DFT results

| Crystal | Symmetry | System | Method | Remark | Result |
|---|---|---|---|---|---|
| palladium sulfide (PdS<sub>2</sub>) | C2/m | holes | HSE06+SOC | - | Seebeck coefficient (1e+18 cm⁻³ doping, 600 K) 594 μV K⁻¹; Seebeck coefficient (1e+19 cm⁻³ doping, 600 K) 400 μV K⁻¹; Seebeck coefficient (1e+20 cm⁻³ doping, 600 K) 212 μV K⁻¹; Seebeck coefficient (1e+21 cm⁻³ doping, 600 K) 65 μV K⁻¹ |
| chalcopyrite ZnSnAs2 | I-42d | holes | HSE06+SOC | - | Seebeck coefficient (1e+18 cm⁻³ doping, 600 K) 536 μV K⁻¹; Seebeck coefficient (1e+19 cm⁻³ doping, 600 K) 342 μV K⁻¹; Seebeck coefficient (1e+20 cm⁻³ doping, 600 K) 170 μV K⁻¹; Seebeck coefficient (1e+21 cm⁻³ doping, 600 K) 70 μV K⁻¹ |
| AgIn(SeO4)2 | C2/m | electrons | HSE06+SOC | - | Seebeck coefficient (1e+18 cm⁻³ doping, 600 K) -470 μV K⁻¹; Seebeck coefficient (1e+19 cm⁻³ doping, 600 K) -275 μV K⁻¹; Seebeck coefficient (1e+20 cm⁻³ doping, 600 K) -108 μV K⁻¹ |
| MgZnSe2 | P3m1 | electrons | r2SCAN+SOC | - | Seebeck coefficient (1e+18 cm⁻³ doping, 600 K) -336 μV K⁻¹; Seebeck coefficient (1e+19 cm⁻³ doping, 600 K) -156 μV K⁻¹; Seebeck coefficient (1e+20 cm⁻³ doping, 600 K) -71 μV K⁻¹ |
| Sr-Ag-Bi compound SrAgBi | P6<sub>3</sub>/mmc | electrons | r2SCAN+SOC | The undoped crystal's own electrons and holes change the coefficient by 10 μV/K or more up to 10²⁰ per cm³ at 300 K, up to 10²⁰ at 600 K and up to 10²⁰ at 900 K, and the second set's often at heavier doping and lower temperature too. Those values hang on the overlap, and on giving electrons and holes the same relaxation time. r2SCAN can close a real gap | Seebeck coefficient (1e+18 cm⁻³ doping, 600 K) -73 μV K⁻¹; Seebeck coefficient (1e+19 cm⁻³ doping, 600 K) -85 μV K⁻¹; Seebeck coefficient (1e+20 cm⁻³ doping, 600 K) -135 μV K⁻¹; Seebeck coefficient (1e+21 cm⁻³ doping, 600 K) -58 μV K⁻¹ |
| ZnYAsO | P4/nmm | holes | HSE06+SOC | - | Seebeck coefficient (1e+18 cm⁻³ doping, 600 K) 665 μV K⁻¹; Seebeck coefficient (1e+19 cm⁻³ doping, 600 K) 467 μV K⁻¹; Seebeck coefficient (1e+20 cm⁻³ doping, 600 K) 276 μV K⁻¹; Seebeck coefficient (1e+21 cm⁻³ doping, 600 K) 102 μV K⁻¹ |
| lithium cerium oxide (Li<sub>8</sub>CeO<sub>6</sub>) | R-3 | electrons | r2SCAN+SOC | The electrons are so heavy that they may hop rather than move in bands, which the calculation assumes | Seebeck coefficient (1e+18 cm⁻³ doping, 600 K) -833 μV K⁻¹; Seebeck coefficient (1e+19 cm⁻³ doping, 600 K) -634 μV K⁻¹; Seebeck coefficient (1e+20 cm⁻³ doping, 600 K) -436 μV K⁻¹; Seebeck coefficient (1e+21 cm⁻³ doping, 600 K) -233 μV K⁻¹ |
| PrAsS | Pnma | holes | HSE06 hybrid DFT | - | Seebeck coefficient (1e+18 cm⁻³ doping, 600 K) -22 μV K⁻¹; Seebeck coefficient (1e+19 cm⁻³ doping, 600 K) 57 μV K⁻¹; Seebeck coefficient (1e+20 cm⁻³ doping, 600 K) 49 μV K⁻¹ |
| rubidium scandium telluride (RbSc<sub>5</sub>Te<sub>8</sub>) | C2/m | electrons | HSE06+SOC | - | Seebeck coefficient (1e+18 cm⁻³ doping, 600 K) -625 μV K⁻¹; Seebeck coefficient (1e+19 cm⁻³ doping, 600 K) -436 μV K⁻¹; Seebeck coefficient (1e+20 cm⁻³ doping, 600 K) -243 μV K⁻¹; Seebeck coefficient (1e+21 cm⁻³ doping, 600 K) -78 μV K⁻¹ |
| Ge4TeSe3 | R3m | holes | HSE06+SOC | - | Seebeck coefficient (1e+18 cm⁻³ doping, 600 K) 20 μV K⁻¹; Seebeck coefficient (1e+19 cm⁻³ doping, 600 K) 246 μV K⁻¹; Seebeck coefficient (1e+20 cm⁻³ doping, 600 K) 166 μV K⁻¹; Seebeck coefficient (1e+21 cm⁻³ doping, 600 K) 65 μV K⁻¹ |
| TlClO3 | R3m | electrons | r2SCAN+SOC | - | Seebeck coefficient (1e+18 cm⁻³ doping, 600 K) -734 μV K⁻¹; Seebeck coefficient (1e+19 cm⁻³ doping, 600 K) -536 μV K⁻¹; Seebeck coefficient (1e+20 cm⁻³ doping, 600 K) -340 μV K⁻¹; Seebeck coefficient (1e+21 cm⁻³ doping, 600 K) -159 μV K⁻¹ |
| BaSiF<sub>6</sub> | R-3m | holes | r2SCAN+SOC | - | Seebeck coefficient (1e+18 cm⁻³ doping, 600 K) 749 μV K⁻¹; Seebeck coefficient (1e+19 cm⁻³ doping, 600 K) 551 μV K⁻¹; Seebeck coefficient (1e+20 cm⁻³ doping, 600 K) 354 μV K⁻¹; Seebeck coefficient (1e+21 cm⁻³ doping, 600 K) 166 μV K⁻¹ |
| gallium aluminum oxide (GaAl<sub>3</sub>O<sub>6</sub>) | R-3 | electrons | r2SCAN+SOC | - | Seebeck coefficient (1e+18 cm⁻³ doping, 600 K) -463 μV K⁻¹; Seebeck coefficient (1e+19 cm⁻³ doping, 600 K) -268 μV K⁻¹; Seebeck coefficient (1e+20 cm⁻³ doping, 600 K) -103 μV K⁻¹ |
| mercury zinc selenide (HgZnSe<sub>2</sub>) | I-42d | holes | r2SCAN+SOC | The undoped crystal's own electrons and holes change the coefficient by 10 μV/K or more up to 10¹⁸ per cm³ at 600 K and up to 10¹⁹ at 900 K, and the second set's often at heavier doping and lower temperature too. Those values, of which some even have their sign reversed, hang on the gap, and on giving electrons and holes the same relaxation time. r2SCAN usually makes a gap too narrow. HSE06 gives these bands a gap of 0.92 eV | Seebeck coefficient (1e+18 cm⁻³ doping, 600 K) 339 μV K⁻¹; Seebeck coefficient (1e+19 cm⁻³ doping, 600 K) 397 μV K⁻¹; Seebeck coefficient (1e+20 cm⁻³ doping, 600 K) 216 μV K⁻¹; Seebeck coefficient (1e+21 cm⁻³ doping, 600 K) 94 μV K⁻¹ |
| TmBi2O4I | P4/mmm | electrons | HSE06 hybrid DFT | - | Seebeck coefficient (1e+18 cm⁻³ doping, 600 K) -404 μV K⁻¹; Seebeck coefficient (1e+19 cm⁻³ doping, 600 K) -213 μV K⁻¹; Seebeck coefficient (1e+20 cm⁻³ doping, 600 K) -71 μV K⁻¹ |
| Zr2ON2 | P1 | holes | HSE06+SOC | - | Seebeck coefficient (1e+18 cm⁻³ doping, 600 K) 681 μV K⁻¹; Seebeck coefficient (1e+19 cm⁻³ doping, 600 K) 483 μV K⁻¹; Seebeck coefficient (1e+20 cm⁻³ doping, 600 K) 286 μV K⁻¹; Seebeck coefficient (1e+21 cm⁻³ doping, 600 K) 96 μV K⁻¹ |
| RhSnSbO6 | P42nm | electrons | r2SCAN+SOC | - | Seebeck coefficient (1e+18 cm⁻³ doping, 600 K) -564 μV K⁻¹; Seebeck coefficient (1e+19 cm⁻³ doping, 600 K) -369 μV K⁻¹; Seebeck coefficient (1e+20 cm⁻³ doping, 600 K) -194 μV K⁻¹; Seebeck coefficient (1e+21 cm⁻³ doping, 600 K) -82 μV K⁻¹ |
| InLaTeO<sub>6</sub> | P312 | holes | HSE06+SOC | - | Seebeck coefficient (1e+18 cm⁻³ doping, 600 K) 839 μV K⁻¹; Seebeck coefficient (1e+19 cm⁻³ doping, 600 K) 641 μV K⁻¹; Seebeck coefficient (1e+20 cm⁻³ doping, 600 K) 443 μV K⁻¹; Seebeck coefficient (1e+21 cm⁻³ doping, 600 K) 247 μV K⁻¹ |
| K<sub>4</sub>GeO<sub>4</sub> | P-1 | holes | r2SCAN+SOC | The holes are so heavy that they may hop rather than move in bands, which the calculation assumes | Seebeck coefficient (1e+18 cm⁻³ doping, 600 K) 810 μV K⁻¹; Seebeck coefficient (1e+19 cm⁻³ doping, 600 K) 612 μV K⁻¹; Seebeck coefficient (1e+20 cm⁻³ doping, 600 K) 413 μV K⁻¹; Seebeck coefficient (1e+21 cm⁻³ doping, 600 K) 217 μV K⁻¹ |
| cadmium zinc telluride (Cd<sub>3</sub>ZnTe<sub>4</sub>) | I-42m | electrons | HSE06+SOC | - | Seebeck coefficient (1e+18 cm⁻³ doping, 600 K) -298 μV K⁻¹; Seebeck coefficient (1e+19 cm⁻³ doping, 600 K) -128 μV K⁻¹ |
| Cs2GeCl6 | Fm-3m | electrons | HSE06+SOC | - | Seebeck coefficient (1e+18 cm⁻³ doping, 600 K) -517 μV K⁻¹; Seebeck coefficient (1e+19 cm⁻³ doping, 600 K) -321 μV K⁻¹; Seebeck coefficient (1e+20 cm⁻³ doping, 600 K) -143 μV K⁻¹; Seebeck coefficient (1e+21 cm⁻³ doping, 600 K) -36 μV K⁻¹ |
| lanthanum platinum boride (LaPt<sub>2</sub>B) | P6<sub>2</sub>22 | holes | r2SCAN+SOC | The undoped crystal's own electrons and holes change the coefficient by 10 μV/K or more up to 10²¹ per cm³ at 300 K, up to 10²¹ at 600 K and up to 10²¹ at 900 K, and the second set's often at heavier doping and lower temperature too. Those values, of which some even have their sign reversed, hang on the overlap, and on giving electrons and holes the same relaxation time. r2SCAN can close a real gap. HSE06 gives these bands no gap | Seebeck coefficient (1e+18 cm⁻³ doping, 600 K) -1 μV K⁻¹; Seebeck coefficient (1e+19 cm⁻³ doping, 600 K) -1 μV K⁻¹; Seebeck coefficient (1e+20 cm⁻³ doping, 600 K) -1 μV K⁻¹; Seebeck coefficient (1e+21 cm⁻³ doping, 600 K) 0 μV K⁻¹ |
| lanthanum bismuth indium oxide (La<sub>2</sub>BiInO<sub>7</sub>) | Imma | electrons | r2SCAN+SOC | - | Seebeck coefficient (1e+18 cm⁻³ doping, 600 K) -482 μV K⁻¹; Seebeck coefficient (1e+19 cm⁻³ doping, 600 K) -287 μV K⁻¹; Seebeck coefficient (1e+20 cm⁻³ doping, 600 K) -119 μV K⁻¹ |
| strontium erbium copper sulfide (SrErCuS<sub>3</sub>) | Cmcm | holes | HSE06 hybrid DFT | - | Seebeck coefficient (1e+18 cm⁻³ doping, 600 K) 658 μV K⁻¹; Seebeck coefficient (1e+19 cm⁻³ doping, 600 K) 460 μV K⁻¹; Seebeck coefficient (1e+20 cm⁻³ doping, 600 K) 267 μV K⁻¹; Seebeck coefficient (1e+21 cm⁻³ doping, 600 K) 107 μV K⁻¹ |
| strontium iridium boride (SrIr<sub>2</sub>B<sub>2</sub>) | Fddd | holes | r2SCAN+SOC | The undoped crystal's own electrons and holes change the coefficient by 10 μV/K or more up to 10²¹ per cm³ at 300 K, up to 10²¹ at 600 K and up to 10²¹ at 900 K, and the second set's often at heavier doping and lower temperature too. Those values hang on the overlap, and on giving electrons and holes the same relaxation time. r2SCAN can close a real gap. HSE06 gives these bands no gap | Seebeck coefficient (1e+18 cm⁻³ doping, 600 K) 30 μV K⁻¹; Seebeck coefficient (1e+19 cm⁻³ doping, 600 K) 30 μV K⁻¹; Seebeck coefficient (1e+20 cm⁻³ doping, 600 K) 31 μV K⁻¹; Seebeck coefficient (1e+21 cm⁻³ doping, 600 K) 33 μV K⁻¹ |
| calcium zirconium oxide (CaZr<sub>4</sub>O<sub>9</sub>) | C2/m | holes | r2SCAN+SOC | - | Seebeck coefficient (1e+18 cm⁻³ doping, 600 K) 735 μV K⁻¹; Seebeck coefficient (1e+19 cm⁻³ doping, 600 K) 537 μV K⁻¹; Seebeck coefficient (1e+20 cm⁻³ doping, 600 K) 344 μV K⁻¹; Seebeck coefficient (1e+21 cm⁻³ doping, 600 K) 182 μV K⁻¹ |
| defect chalcopyrite Al<sub>2</sub>HgSe<sub>4</sub> | I-4 | electrons | r2SCAN+SOC | - | Seebeck coefficient (1e+18 cm⁻³ doping, 600 K) -385 μV K⁻¹; Seebeck coefficient (1e+19 cm⁻³ doping, 600 K) -198 μV K⁻¹; Seebeck coefficient (1e+20 cm⁻³ doping, 600 K) -74 μV K⁻¹ |
| Sr3Co(CN)3 | P63/m | electrons | HSE06+SOC | - | Seebeck coefficient (1e+18 cm⁻³ doping, 600 K) -567 μV K⁻¹; Seebeck coefficient (1e+19 cm⁻³ doping, 600 K) -370 μV K⁻¹; Seebeck coefficient (1e+20 cm⁻³ doping, 600 K) -184 μV K⁻¹; Seebeck coefficient (1e+21 cm⁻³ doping, 600 K) -58 μV K⁻¹ |
| X2-Y2SiO5 | C2/c | electrons | HSE06+SOC | - | Seebeck coefficient (1e+18 cm⁻³ doping, 600 K) -510 μV K⁻¹; Seebeck coefficient (1e+19 cm⁻³ doping, 600 K) -314 μV K⁻¹; Seebeck coefficient (1e+20 cm⁻³ doping, 600 K) -136 μV K⁻¹; Seebeck coefficient (1e+21 cm⁻³ doping, 600 K) -32 μV K⁻¹ |
| sodium barium tantalum oxide (NaBa<sub>3</sub>TaO<sub>6</sub>) | R-3c | holes | r2SCAN+SOC | The holes are so heavy that they may hop rather than move in bands, which the calculation assumes | Seebeck coefficient (1e+18 cm⁻³ doping, 600 K) 821 μV K⁻¹; Seebeck coefficient (1e+19 cm⁻³ doping, 600 K) 622 μV K⁻¹; Seebeck coefficient (1e+20 cm⁻³ doping, 600 K) 424 μV K⁻¹; Seebeck coefficient (1e+21 cm⁻³ doping, 600 K) 226 μV K⁻¹ |
| α-Mg<sub>2</sub>C<sub>3</sub> | - | electrons | r2SCAN+SOC | - | Seebeck coefficient (1e+18 cm⁻³ doping, 600 K) -580 μV K⁻¹; Seebeck coefficient (1e+19 cm⁻³ doping, 600 K) -383 μV K⁻¹; Seebeck coefficient (1e+20 cm⁻³ doping, 600 K) -194 μV K⁻¹; Seebeck coefficient (1e+21 cm⁻³ doping, 600 K) -60 μV K⁻¹ |
| yttrium copper sulfide (YCuS<sub>2</sub>) | P2<sub>1</sub>2<sub>1</sub>2<sub>1</sub> | holes | HSE06+SOC | - | Seebeck coefficient (1e+18 cm⁻³ doping, 600 K) 669 μV K⁻¹; Seebeck coefficient (1e+19 cm⁻³ doping, 600 K) 472 μV K⁻¹; Seebeck coefficient (1e+20 cm⁻³ doping, 600 K) 281 μV K⁻¹; Seebeck coefficient (1e+21 cm⁻³ doping, 600 K) 128 μV K⁻¹ |